DFT results

Ho₃GeSe₂ (No. 71)
functional: anisotropic Eliashberg theory in r²SCAN
superconducting temperature by anisotropic Eliashberg theory in r2SCAN, with any correction for spin-orbit coupling: 0.0 K